Calculated properties

Calculations on C4MoW3 (P-6m2, hexagonal) with rev-vdW-DF2 yield a density of states within about 0.2 eV of the Fermi energy of 0.163 states/eV per atom.
Calculations on a (110)-oriented slab of NSZr4 (about 8 Å thick ({100} on the underlying tetragonal axes), with Se for the outermost S) with HISS+SOC yield a density of states within about 0.2 eV of the Fermi energy of 0.664 states/eV per atom.
With r2SCAN, we obtain for a (11-20)-oriented surface of WB2 (tungsten diboride) (R-3m, rhombohedral) (4.5 Å film) a density of states within about 0.2 eV of the Fermi energy of 0.153 states/eV per atom.
With PBEsol, we obtain for the AsMgPt (110) surface (F-43m, cubic) (6.4 Å film) (remark: doubtful) a density of states within about 0.2 eV of the Fermi energy of 0.441 states/eV per atom.
Calculations on the (11-20) surface of CoPtGe4 (R-3m) (8.1 Å film) with BEEF-vdW yield a density of states within about 0.2 eV of the Fermi energy of 0.555 states/eV per atom.
Calculations on the (10-11) surface of RuIr4 (R-3m) (9.3 Å film) with optPBE-vdW yield a density of states within about 0.2 eV of the Fermi energy of 1.188 states/eV per atom.
With SCAN+rVV10, we obtain for the (110) surface of TiMoSn (I4/mmm) (4.4 Å film) a density of states within about 0.2 eV of the Fermi energy of 1.033 states/eV per atom.
With LDA, we obtain for the GeHfIr (10-10) surface (P63mc, hexagonal) (11.0 Å film) (remark: doubtful: the cells may differ in a second way, such as a distortion that only some of them made, so their differences needn't come from the stated change) a density of states within about 0.2 eV of the Fermi energy of 0.650 states/eV per atom.